DFT results

Within DFT-r2SCAN, hexagonal LaAlSn intermetallic (P-6m2, #187) is found to have a formation energy per atom of -0.68 eV/atom.